DFT results

Cr3Ca5O13 in P6_3/m, j: 0.2, double counting: following, bands: pbesol, kelvin: 600; PBEsol+DMFT at 600 K with J = 0.2 eV, paramagnetic; DMFT gap in the paramagnetic phase 0.0 eV; largest long-lived local moment along one axis in paramagnetic DMFT 0.56 Bohr magnetons; largest equal-time local moment ⟨m_z²⟩^(1/2) from dynamical mean-field theory (DMFT) 1.61 Bohr magnetons
SnPdRh in Pnma; DFT (r2SCAN); crystallographic density D_x 11.19 g/cm³; energy above the convex hull of competing phases -6 meV atom⁻¹; crystal binding energy relative to isolated atoms 4.73 eV/atom; electronic density of states at the Fermi level N(E_F) 0.58 per eV per atom
VLuO3 in Pnma; r²SCAN+U (remark: not an altermagnet); spin polarisation of the current along its most favourable direction 0.00 %; maximum altermagnetic spin splitting 0.00 eV; average AM spin splitting 0.000 eV
Al2HfNd in P-3m1; DFT (r2SCAN) (remark: 4f moments left out; the magnetic order is undecided); net magnetization 0.10 μB per atom